First-principles data

- Sc5Al2N7 (space group No. 166), -2% uniaxial strain along [0001]: PET-MAD-S 1.6 (machine-learned potential) energy relative to the unstrained cell 6.042 meV/atom, uniaxial stress, positive in tension -9.213 GPa
- LiRh (space group P-6m2), -1% biaxial strain in the (0001) plane: SevenNet-l3i5 (machine-learned potential) energy relative to the unstrained cell 3.353 meV/atom, mean in-plane stress, positive in tension -4.105 GPa
- Sn4Ge3Si3 (space group No. 44), +0.75% uniaxial strain along [001]: GFN1-xTB (tight binding) energy relative to the unstrained cell 0.201 meV/atom, uniaxial stress, positive in tension 0.352 GPa
- Co4GeSi3 (space group No. 146), +1.5% biaxial strain in the (0001) plane: GFN1-xTB (tight binding) energy relative to the unstrained cell 4.146 meV/atom, mean in-plane stress, positive in tension 3.618 GPa
- ScCuTe2 (space group No. 156), +1% uniaxial strain along [11-20]: PET-OMat-S+D3(BJ) (machine-learned potential) energy relative to the unstrained cell 0.448 meV/atom, uniaxial stress, positive in tension 0.589 GPa
- zinc-blende CdTe (space group F-43m), +3.6% uniaxial strain along [001], other dimensions held: AM05 energy relative to the unstrained cell 6.223 meV/atom, uniaxial stress, positive in tension 1.754 GPa
- WMoSi4 (space group No. 3), +3% biaxial strain in the (001) plane: PBEsol (remark: doubtful) energy relative to the unstrained cell 29.14 meV/atom
- Fe9Pt2Pd (space group P4/mmm), +3% biaxial strain in the (100) plane: EAM (force field) energy relative to the unstrained cell 0.705 meV/atom, mean in-plane stress, positive in tension -2.179 GPa
- sodium monoxide (space group No. 225), +2.4% biaxial strain in the (110) plane, other dimensions held: PBEsol energy relative to the unstrained cell 5.163 meV/atom, mean in-plane stress, positive in tension 2.488 GPa
- SnSi3CGe3 (space group No. 8), +2.4% uniaxial strain along [001], other dimensions held: PET-MAD-S 1.6 (machine-learned potential) energy relative to the unstrained cell 5.961 meV/atom, uniaxial stress, positive in tension 3.934 GPa
- CuTaS3 (space group No. 62), -1% biaxial strain in the (001) plane: PBEsol energy relative to the unstrained cell 1.627 meV/atom, mean in-plane stress, positive in tension -1.275 GPa
- GeBi2Te4, 2D sheet, +3% biaxial strain in its plane: PET-OMat-S (machine-learned potential) energy relative to the unstrained cell 9.666 meV/atom, mean in-plane stress, positive in tension 2.122 N/m
- aluminium trichloride (space group No. 12), +1% uniaxial strain along [010], other dimensions held: PBE+D3(BJ) energy relative to the unstrained cell 0.443 meV/atom, uniaxial stress, positive in tension 0.724 GPa
- MnFe2 (space group P-3m1), -1.5% biaxial strain in the (0001) plane: MEAM (force field) energy relative to the unstrained cell 4.859 meV/atom, mean in-plane stress, positive in tension -4.521 GPa
- TiGeSi (space group Fdd2), +1.6% biaxial strain in the (001) plane: PET-OMat-S (machine-learned potential) energy relative to the unstrained cell 7.991 meV/atom, mean in-plane stress, positive in tension 5.079 GPa
- Ta2AsP (space group No. 44), -2% biaxial strain in the (001) plane: PET-OMat-S (machine-learned potential) energy relative to the unstrained cell 14.98 meV/atom, mean in-plane stress, positive in tension -7.254 GPa